[transition-state theory on rev-vdW-DF2//r²SCAN+rVV10] amorphous SiO2 with 4.1 OH per nm², reaction O-[C3H9Si]* + LaCp3 → O-La(C5H5)2* + [C3H9Si]C5H5 (LaCp3 = tris(cyclopentadienyl)lanthanum) at a full inhibitor layer of (dimethylamino)trimethylsilane (bound by SiMe3(NMe2) + H* → SiC3H9* + C2H7N; 2.8 per nm²), 1.45 nm² cell, gas at 10 Pa (remark: not checked against measurements; a higher saddle may lie on the way; from a constrained structure, not a true saddle; one patch of a glass that a learned potential made; the slab has a lower form; the true top may be higher; with estimated vibrations): log10 of the first-order rate constant for reaction of the adsorbed species, in s⁻¹, at 250 °C = -11.8, log10 kr (reverse reaction, kr in s⁻¹) at 250 °C = 4.4, log10 of the reactive sticking probability at 250 °C = -23.2
[r²SCAN+rVV10] amorphous Al2O3 with 7.2 OH per nm², reaction O-H* + MoO2(acac)2 → O-MoO2(acac)* + Hacac (MoO2(acac)2 = bis(acetylacetonato)dioxomolybdenum) at a full inhibitor layer of (dimethylamino)trimethylsilane (bound by SiMe3(NMe2) + H* → SiC3H9* + C2H7N; 2.7 per nm²), less one molecule per cell,, 1.11 nm² cell (remark: one patch of a glass that a learned potential made; the slab has a lower form): shorter reacting H-O distance at the transition state = 0.96 Å, reacting H-O distance at the transition state (longer of two) = 2.58 Å, d(Mo–O)_TS, shortest of 3 reacting pairs = 2.03 Å, maximum reacting Mo-O separation at the transition state among 3 = 2.75 Å
[transition-state theory on r²SCAN+rVV10] amorphous HfO2 with 6.7 OH per nm², reaction O-H* + HfCp(NMe2)3 → O-Hf(C5H5)(NMe2)2* + HNMe2 (HfCp(NMe2)3 = (cyclopentadienyl)tris(dimethylamido)hafnium) at a full inhibitor layer of trimethoxy(phenyl)silane (bound by SiPh(OMe)3 + H* → SiC8H11O2* + CH4O; 2.5 per nm²), 1.19 nm² cell, gas at 10 Pa (remark: not checked against measurements; a structure isn't fully relaxed; from a constrained structure, not a true saddle; one patch of a glass that a learned potential made; the final products' energy is unknown; with estimated vibrations): log10 of the net rate per site in s⁻¹ at 150 °C, for this reaction in the absence of competing ones = -67.9, log10 of the net rate per site in s⁻¹ at 250 °C, for this reaction in the absence of competing ones = -56.3, log10 of the net rate per site in s⁻¹ at 350 °C, for this reaction in the absence of competing ones = -48.4
[r²SCAN+rVV10] bare Cu(111), reaction SiH3(NSi2H6) → SiH3* + NSi2H6* at a full inhibitor layer of aniline (bound by aniline → C6H6N* + ½ H2; 5.4 per nm²), 1.48 nm² cell (remark: not checked against measurements; the top may be a constrained point on the way into the layer): transition-state energy relative to the separated reactants = 4.36 eV, ΔETS, inhibited minus uninhibited surface, each at its best site = 4.86 eV
[transition-state theory on r²SCAN+rVV10] amorphous WO3 with 4.1 OH per nm² (a model of tungsten's native oxide), MoCl5 adsorbed on a full inhibitor layer of trimethoxy(propyl)silane (bound by Si(nPr)(OMe)3 + H* → SiC5H13O2* + CH4O; 2.0 per nm²), 1.46 nm² cell (remark: not checked against measurements; one patch of a glass that a learned potential made; with estimated vibrations): base-10 logarithm of the rate constant for desorption of the intact molecule in s⁻¹ at 250 °C = 12.6
[transition-state theory on optB88-vdW//r²SCAN+rVV10] W (110), bare, reaction Ta(NtBu)(NMe2)3 → Ta(NtBu)(NMe2)2* + NMe2* (Ta(NtBu)(NMe2)3 = (tert-butylimido)tris(dimethylamido)tantalum) at a full inhibitor layer of aniline (bound by aniline → C6H6N* + ½ H2; 2.7 per nm²), less one molecule per cell,, 1.48 nm² supercell, gas pressure 10 Pa (remark: not checked against measurements; its electronic state is in doubt; the product can fall back, so it assumes a further step that takes 1 s; with estimated vibrations): log10 of the net rate per site in s⁻¹ at 150 °C, for this reaction in the absence of competing ones = -7.5, log10 of the net rate per site in s⁻¹ at 250 °C, for this reaction in the absence of competing ones = -9.7, log10 of the net rate per site in s⁻¹ at 350 °C, for this reaction in the absence of competing ones = -11.2
[transition-state theory on rev-vdW-DF2//r²SCAN+rVV10] Cu₂O(100) with 5.6 μ-OH/nm² (a copper native-oxide model) bearing the O-MoO₂Br* product of O-H* + MoO₂Br₂ → O-MoO₂Br* + HBr, reaction MoO2Br* + H2 → MoHOBr(OH)*, 1.43 nm² supercell, gas pressure 10 Pa (remark: not checked against measurements; a lower path may exist; the path was followed in a higher electronic state; with estimated vibrations): log10 of the first-order rate constant for reaction of the adsorbed species, in s⁻¹, at 250 °C = -4.1
[transition-state theory on r²SCAN+rVV10] bare (100) face of TiN, Mo(CO)6 adsorbed on a full inhibitor layer of HCOOH (bound by HCOOH → CHO2* + ½ H2; 5.6 per nm²), less one molecule per cell,, simulation cell cross-section 1.78 nm² (remark: not checked against measurements; its electronic state is in doubt; with estimated vibrations): activation energy for molecular desorption from the Arrhenius equation at 250 °C = 0.94 eV, log10 A (s⁻¹), molecular desorption, 250 °C = 18.9, base-10 logarithm of the rate constant for desorption of the intact molecule in s⁻¹ at 150 °C = 7.7, base-10 logarithm of the rate constant for desorption of the intact molecule in s⁻¹ at 250 °C = 9.8, base-10 logarithm of the rate constant for desorption of the intact molecule in s⁻¹ at 350 °C = 11.3
[transition-state theory on optB88-vdW//r²SCAN+rVV10] Ir (111), bare, MoF6 adsorbed, 1.02 nm² supercell, gas pressure 10 Pa (remark: not checked against measurements; the adsorbed molecule has a nearly broken bond): log10 of the fractional coverage of physisorbed or chemisorbed intact molecules in equilibrium with the gas at 250 °C, not counting reactions = -9.3
[transition-state theory on r²SCAN+rVV10] amorphous InGaZnO₄ with 6.9 OH/nm², tetrakis(ethylmethylamido)hafnium adsorbed, simulation cell cross-section 2.33 nm² (remark: not checked against measurements; includes a rearrangement of the surface; one patch of a glass that a learned potential made; the adsorbed molecule has a nearly broken bond; the slab has a lower form): activation energy for molecular desorption from the Arrhenius equation at 250 °C = 2.49 eV, log10 A (s⁻¹), molecular desorption, 250 °C = 22.4, base-10 logarithm of the rate constant for desorption of the intact molecule in s⁻¹ at 150 °C = -7.3, base-10 logarithm of the rate constant for desorption of the intact molecule in s⁻¹ at 250 °C = -1.6, base-10 logarithm of the rate constant for desorption of the intact molecule in s⁻¹ at 350 °C = 2.2, base-10 logarithm of the rate constant for desorption of the intact molecule in s⁻¹ at 450 °C = 5.0
[r²SCAN+rVV10] NH₂/NH-terminated amorphous Si₃N₄ (4.3 NH₂/nm², 4.3 NH/nm²), Mo(CO)6 adsorbed on a full inhibitor layer of octylphosphonic acid (bound by OctPO3H2 + NH2* → PC8H18O3* + NH3; 4.3 per nm²), less one molecule per cell,, simulation cell cross-section 1.16 nm² (remark: one patch of a glass that a learned potential made; the reference layer relaxed to a lower form; the slab has a lower form): minimum interatomic distance between O of the adsorbed molecule and H of the inhibitor layer = 2.51 Å, precursor Mo height above the top non-hydrogen atom of the undisturbed layer = 1.6 Å, net QTAIM (Bader) charge of the adsorbed species = -0.03 e
[HSE06-D3(BJ)//r²SCAN+rVV10] a-MoO₃ with 4.1 OH/nm² (Mo native oxide model), dicarbonyl(methylcyclopentadienyl)(nitrosyl)molybdenum adsorbed, simulation cell cross-section 1.46 nm² (remark: not checked against measurements; one patch of a glass that a learned potential made): molecular ΔE_ads (negative for binding) = -1.06 eV
[transition-state theory on rev-vdW-DF2//r²SCAN+rVV10] bare Ru(0001), reaction [C12H28NSi]* + HfCl4 → Cl* + [C12H28NSi]HfCl3* at a full inhibitor layer of (dimethylamino)dimethyl(octyl)silane (bound by SiMe2(nOct)(NMe2) → SiC12H28N* + ½ H2; 1.9 per nm²), 1.57 nm² cell, gas at 10 Pa (remark: not checked against measurements; an unconfirmed saddle; with estimated vibrations): log10 of the first-order rate constant for reaction of the adsorbed species, in s⁻¹, at 250 °C = 1.9
[transition-state theory on r²SCAN+rVV10] hydroxylated rutile SnO₂(110) (4.7 terminal and 4.7 bridging OH per nm²), reaction Mo(CO)6 → Mo(CO)5* + CO, 1.29 nm² supercell, gas pressure 10 Pa (remark: this method missed its lab check on sticking probabilities; sensitive to the slab's thickness): Arrhenius parameter Ea for the rate constant from the adsorbed state at 250 °C = 1.23 eV, log10 of the prefactor of the reaction from the adsorbed state in s⁻¹ at 250 °C = 13.1, log10 of the first-order rate constant for reaction of the adsorbed species, in s⁻¹, at 250 °C = 1.3, log10 kr (reverse reaction, kr in s⁻¹) at 250 °C = 9.3, log10 of the reactive sticking probability at 250 °C = -12.1
[transition-state theory on optB88-vdW//r²SCAN+rVV10] amorphous TiO2 with 4.1 OH per nm², carrying the product of O-H* + Ru(chd)(CO)3 → O-Ru(CO)3(chd·H)*, reaction Ru(CO)3(chd·H)* + H2 → Ru(CO)2(chd·H)(H2)* + CO, 1.46 nm² supercell, gas pressure 10 Pa (remark: not checked against measurements; a lower path may exist; one patch of a glass that a learned potential made; the ligand could probably leave far faster unaided; with estimated vibrations): log10 of the first-order rate constant for reaction of the adsorbed species, in s⁻¹, at 250 °C = -1.4
[transition-state theory on r²SCAN+rVV10] bare cubic TaN(100), distorted, HfCl4 adsorbed on a full inhibitor layer of 3-hexyne (bound by hexyne → C6H9* + ½ H2; 3.2 per nm²), simulation cell cross-section 1.54 nm² (remark: not checked against measurements; the ideal slab's distortion is peculiar to this cell; with estimated vibrations): activation energy for molecular desorption from the Arrhenius equation at 250 °C = 0.39 eV, log10 A (s⁻¹), molecular desorption, 250 °C = 16.5, base-10 logarithm of the rate constant for desorption of the intact molecule in s⁻¹ at 150 °C = 11.8, base-10 logarithm of the rate constant for desorption of the intact molecule in s⁻¹ at 250 °C = 12.7
[transition-state theory on optB88-vdW//r²SCAN+rVV10] amorphous RuO₂ film on Ru(0001) bearing 3.8 OH/nm² (model of the native oxide on Ru), MoCl5 adsorbed on a full inhibitor layer of butanethiol (bound by BuSH + OH* → C4H9S* + H2O; 3.8 per nm²), simulation cell cross-section 1.57 nm² (remark: not checked against measurements; its electronic state is in doubt; one patch of a glass that a learned potential made; the adsorbed precursor is ionized, so this holds only at about one per cell; with estimated vibrations): activation energy for molecular desorption from the Arrhenius equation at 400 °C = 1.24 eV, base-10 logarithm of the rate constant for desorption of the intact molecule in s⁻¹ at 250 °C = 4.9, base-10 logarithm of the rate constant for desorption of the intact molecule in s⁻¹ at 400 °C = 7.6, base-10 logarithm of the rate constant for desorption of the intact molecule in s⁻¹ at 550 °C = 9.2
[r²SCAN+rVV10] amorphous Ta₂O₅ with 4.7 OH/nm², reaction O-H* + MoCl5 → O-MoCl4* + HCl at a full inhibitor layer of trimethoxy(propyl)silane (bound by Si(nPr)(OMe)3 + H* → SiC5H13O2* + CH4O; 1.6 per nm²), simulation cell cross-section 1.27 nm² (remark: one patch of a glass that a learned potential made; the slab has a lower form): transition-state Bader charge of the reacting O atom = -1.12 e, transition-state Bader charge of the reacting H atom = 0.52 e, transition-state Bader charge of the reacting Mo atom = 2.19 e, transition-state Bader charge of the reacting Cl atom = -0.51 e
[r²SCAN+rVV10] bare tetragonal W2N(001), of the β-Mo2N type, reaction MoO2Cl2 → MoO2Cl* + Cl* at a full inhibitor layer of (dimethylamino)trimethylsilane (bound by SiMe3(NMe2) → SiC5H14N* + ½ H2; 2.0 per nm²), less one molecule per cell,, 1.46 nm² cell (remark: its electronic state is in doubt; the slab has a lower form): d(Mo–Cl) of the reacting pair at the TS = 3.13 Å, d(Mo–W) of the reacting pair at the TS = 3.15 Å, d(Cl–W) of the reacting pair at the TS = 2.46 Å
[transition-state theory on optB88-vdW//r²SCAN+rVV10] (0001) surface of wurtzite CoO bearing 5.7 bridging OH groups per square nanometre, representing cobalt native oxide, HfCl4 adsorbed on a full inhibitor layer of (dimethylamino)trimethylsilane (bound by SiMe3(NMe2) + H* → SiC3H9* + C2H7N; 2.8 per nm²), 1.40 nm² supercell, gas pressure 10 Pa (remark: not checked against measurements; this method nearly closes the oxide's gap; with estimated vibrations): log10 of the fractional coverage of physisorbed or chemisorbed intact molecules in equilibrium with the gas at 250 °C, not counting reactions = -9.2